Computed values

Within GGA-PBEsol, Zn2RuHf3 [P4/mmm] is found to have an electron-phonon resistivity at 300 K of 32.7 μΩ·cm. Within vdW-DF3-opt2, Nb2V2CN3 [P2/m] is found to have a cell volume per atom of 9.7 Å^3/atom. Within MS-B86bl, SnAuV4C2 [P-6m2] is found to have a formation enthalpy of -0.40 eV/atom. Within PBEsol+DMFT, molybdenum phosphide [P-6m2] is found to have a maximum PM-phase persistent d-shell moment of 0.049 Bohr magnetons, a max. d-shell μ_inst of 1.715 Bohr magnetons and a quasi-particle mass in units of the bare band mass of 1.091. Within SOGGA, In2Al2N3As [Pm] (-1% biaxial strain in the (001) plane) is found to have a cell volume per atom of 15.0 Å^3/atom. Within r²SCAN, Y3Pd2Cu [P4/mmm] is found to have a phonon-induced electrical resistivity parallel to the basal plane at room temperature of 16.54 μΩ·cm, a phonon contribution to the c-axis resistivity at room temperature of 27.02 μΩ·cm, an electron-phonon coupling strength λ of 0.399 and an electronic MFP λe (T = 300 K) of 6.796 nm. Al6PdCa [P4/mmm] (-0.8% biaxial strain in the (001) plane) was studied in GGA-PBEsol, where its density of states within about 0.2 eV of the Fermi energy equals 0.298 states/eV per atom, its elastic strain energy equals 0.741 meV per atom and its average in-plane stress (tensile positive) equals -0.830 GPa. La2PtAu [P4/mmm] was studied in TM, where its formation enthalpy equals -0.78 eV/atom.